DFT results

formula & space group & case & theory & remark & result \\
\hline
the reaction CH2C* → CHC* + H* on Si-terminated NiSi2(111) & - & - & RPBE//rev-vdW-DF2 & not checked against measurements & reaction energy E_rxn, non-interacting separate adsorbates 0.67 eV \\
PtAl & P213 & freestanding 2.93-nm-thick (100)-oriented thin film, 24 atomic layers, both surfaces Al/Pt-terminated and cleaved 0.92 Å above the next Al/Pt layer & PBEsol on rescaled r2SCAN geometries & - & density of states at the Fermi level 0.126 states/(eV atom) \\
the reaction Al(N(CH3)2)I* → AlI* + N(CH3)2* on Al-terminated θ-CuAl2(001) & - & - & RPBE//rev-vdW-DF2 & this method puts whole depositions too far uphill & reaction energy E_rxn, non-interacting separate adsorbates 0.65 eV \\
gaseous ZrCl3 & - & name: zirconium trichloride & binary-encounter-Bethe (BEB) theory on Hartree-Fock orbitals with an ωB97M-V threshold & not checked against measurements; Hartree-Fock's electronic state may differ from DFT's & total electron impact ionisation cross-section at 70 eV 13.1 Å²; total electron impact ionisation cross-section at 100 eV 12.6 Å²; total electron impact ionisation cross-section at 200 eV 9.81 Å²; total electron impact ionisation cross-section at 500 eV 5.66 Å²; total electron impact ionisation cross-section at 1000 eV 3.41 Å² \\
interstitial C at the coincidence interface of C54 TiSi2(001) with Ru(0001) & - & interface of 1:3 surface cells with one solute atom in each 0.79 nm², lattices rotated 29.9° relative to each other, Ru strain components 2% and 1.4%, shortest cell edge a and longest c & r2SCAN & this method missed its lab check; an idealized interface, with no sites tried inside the Ru; the conductor would break within itself first & Δ(2γ_int) per solute atom in the Rice-Wang model, solute on the Ru fracture surface (negative = embrittling) -1.36 eV; work of separation with solute minus that without, per area (solute on the Ru side of the fracture) -0.28 J/m^2 \\
dissociative attachment process e + SnH3(SiH3) → H + SnH2(SiH3)⁻ in the gas phase & - & - & r2SCAN-D4//ωB97X-D3(BJ) & not checked against measurements & thermochemical threshold at 0 K 0.90 eV \\
SiH2I2 on clean C54-TiSi2(001) & - & coverage 0.64 per nm², reacted: split into SiH2 (on Si and Ti) and 2 × I (on Ti), 2 I-Si bonds opened & r2SCAN+rVV10 & not checked against measurements; the thin slab distorts; the surface is metastable, as it has a lower form; other products may be lower & E_ads for reactive adsorption from the gas phase (negative if exothermic) -3.90 eV \\
C & Fd-3m & Nb on C's site, with the pure elements as reservoirs & r2SCAN with HSE06 band edges & not converged with the cell's size; not checked against measurements & ΔHf (EF = E_VBM + Eg/2) 13.42 eV; thermodynamically stable charge state at EF = E_VBM + Eg/2 0.00 e \\
interstitial H in the near-interface region of the Al2O3/GaN(0001) system & - & 2.0 Å into the amorphous Al2O3 from interface 2, the N face, (000-1), of GaN against Al2O3, bonded to 1 O at charge +1, bonded to 2 Al at charge -1, Fermi level at the VBM of GaN, against H2 molecules & HSE06 & one site in one model; its depth differs with its charge; not checked against measurements & formation energy, charge state -1 3.58 eV \\
hexagonal lanthana & P-3m1 & Cu interstitial & r2SCAN with HSE06 band edges & a lower state may be missing; less sure for a partly filled d or f shell; r2SCAN misplaces the host's 4f levels; the host's gap may be too narrow & charge-state transition level (+3/+2) referenced to the VBM 1.12 eV; charge-state transition level (+3/+2) under the CBM 4.17 eV; charge-state transition level (+2/+1) referenced to the VBM 1.40 eV; charge-state transition level (+2/+1) under the CBM 3.89 eV; charge-state transition level (+1/-1) referenced to the VBM 4.00 eV; charge-state transition level (+1/-1) under the CBM 1.29 eV \\
vanadium trialuminide & I4/mmm & substitutional Al on the V sublattice paired with a single V vacancy, D0_22 structure & r2SCAN + transition-state theory with r2SCAN vibrations & this method missed its lab check on diffusion in compounds; uses lower magnetic states in which it wasn't relaxed & log10 of the defect diffusion coefficient along the c axis in cm²/s at 300 °C -39.9 \\
monoclinic HfO2 & P21/c & Lu on Hf's site, net spin 2 μB at charge +1 and 1 μB at charge 0 & DD-r2SCAN & the same atoms are lower as another defect; such values missed their lab check & effective phonon energy ħΩ in charge state +1, along the +1/0 configuration coordinate 26 meV; energy released on relaxing charge state 0 from the equilibrium geometry of charge state +1 to its own 1.16 eV; Huang-Rhys parameter for charge state 0, from the relaxed geometry of charge state +1 34; effective phonon energy ħΩ in charge state 0, along the +1/0 configuration coordinate 29 meV; full width at half maximum of the emission band at 0 K for electron capture at charge +1 0.47 eV \\
Al(acac)(CH3)2 on the Co(0001) surface & - & acac: acetylacetonate & r2SCAN+rVV10//rev-vdW-DF2 & the same calculation in rev-vdW-DF2 missed its lab check & adsorbate binding energy (negative = attractive) -1.51 eV; energy of formation from Al(s), CH4(g), H2O(g) and H2(g) 3.86 eV \\
H-terminated Si0.5Ge0.5(100)-(2×1) with one H per dimer atom & - & etch step (*GeH)(*Si)2SiF + HF(g) + H2O(g) → (*GeH)(*Si)SiF2 + *SiH + H2O(g) (HF breaking the Si-Si back bond, with H2O as the proton's relay), reactant geometry at Si: r(Si–F) = 1.62, r(Si–Si) = 2.35 and 2.36, r(Si–Ge) = 2.46 Å, scissile bond 2.36 Å, A_cell = 1.22 nm² & HSE06-D3(BJ)//r2SCAN+rVV10 & not checked against measurements; one random arrangement of the alloy & E(slab with both reactants co-adsorbed) − E(slab) − ΣE(isolated molecules) -0.84 eV; E(separated products) − E(separated reactants) -0.75 eV; E(adsorbed products) − E(separated reactants) -1.06 eV; desorption energy E_des of the volatile product 0.31 eV \\
the gas-phase dissociative ionization e⁻ + SiFClBr2 → SiClBr2⁺ + F + 2 e⁻ & - & - & r2SCAN-D4//ωB97X-D3(BJ) & not checked against measurements & thermochemical threshold at 0 K 14.08 eV \\
Bi_Se in a puckered SnSe single layer without substrate & - & - & HSE06 & - & equilibrium charge state at midgap -1 e; highest thermodynamically stable charge state 1 e; most negative stable charge state -1 e \\
gas-phase reaction AsMe2(SH) → AsMe2 + SH & - & - & a collision-limit estimate on r2SCAN-D4//PBE0-D3(BJ) & not checked against measurements & maximum possible log10 k∞ at 200 °C, k∞ in s⁻¹ -11.6; maximum possible log10 k∞ at 300 °C, k∞ in s⁻¹ -6.5; maximum possible log10 k∞ at 400 °C, k∞ in s⁻¹ -2.9 \\
substrate-free Hf0.5Zr0.5O2 film with a thickness of 6 cation layers, cut parallel to the (111) plane of the polar Pca21 crystal & - & polar axis: c, ordering: alternate Hf and Zr planes, adsorbates: none & LDA on r2SCAN+rVV10 geometries & not checked against measurements; includes the effect of the field from its faces' net charge & surface excess energy per unit area relative to the parent crystal, averaged over both sides 1.620 J/m^2; E_rel (reference: bulk monoclinic P21/c) 425.8 meV per cation \\
a free-standing (101) film of 4 cation layers cut from anatase (I41/amd) TiO2 & - & at -2% biaxial strain, bare & r2SCAN+rVV10 & not checked against measurements; the k-mesh can miss a band edge & EA (bulk band edge, mean of both faces) 5.09 eV \\
polar orthorhombic (Pca21) HfO2 with Al on 3.12% of the cation sites and Ta on 3.12% of the cation sites & - & stress-free, one quasi-random Hf30AlTaO64 cell, uniform polarization reversal through the tetragonal structure & r2SCAN & not checked against measurements; the tetragonal structure is distorted & switching barrier Eb 63.9 meV per formula unit; total energy change on polarization reversal with the dopant configuration frozen -0.5 meV per formula unit; spontaneous polarisation along c, taken as half the switched charge 49.6 μC/cm² \\
PtSi(011) surface reaction cyclo[C(CH3)(SiH2)CHCHCHCH]* → cyclo[C(CH3)(SiH)CHCHCHCH]* + H* (silicon termination, unit cell with b < a < c) & - & - & RPBE//rev-vdW-DF2 & not checked against measurements & reaction energy E_rxn, non-interacting separate adsorbates -0.19 eV \\
the reactant complex of the gas-phase reaction Hf(CH3O)3Cp + SiF(OH)(OSiH3)2 → Hf(OSiF(OSiH3)2)(CH3O)2Cp + CH3OH & - & singlet; second reactant: a molecular model of a silanol beside a fluoride; surface modeled: silica & PBE0-D3(BJ)//ωB97X-D3(BJ) & not checked against measurements & H(298 K) − ΣH(free reactants, 298 K) -52.2 kJ/mol \\
thermal ABC-type ALD of CoSi (A = Co(CO)3(NO), B = Si2Cl6, C = H2) on Co/Si-terminated CoSi(100) & - & doses: 10 Pa for 2 s then 100 Pa for 10 s then 100 Pa for 10 s, with 5 s purges & a mean-field microkinetic model on RPBE//rev-vdW-DF2 (worse than guessing on published processes) & this model missed its lab check; growth from the precursor alone may be false; the model has no sink for the precursor's carbon, so any that stays limits growth; saturation is unsure, as dense layers rebuild the surface; no growth of CoSi, with solid SiO2 favoured; that may be false, as this functional puts deposition too far uphill; not yet steady & net Co growth per cycle at 100 °C 0.034 atoms/nm²; net Si growth per cycle at 100 °C 0.012 atoms/nm² \\
hydroxylated α-Al2O3(0001), with 15.3 bridging OH per nm² & - & Nb atom (bonded to 5 F, and to O of the surface) of intact adsorbed NbF5, coverage 0.73 per nm² & r2SCAN+rVV10 & a bond of the surface opens & smallest bond length d(Nb–F) 1.86 Å; length of the longest niobium–fluorine bond 1.92 Å; interatomic distance of the Nb-O bond (adsorbate to substrate) 2.12 Å; height relative to the topmost heavy atom of the surface before adsorption 2.5 Å \\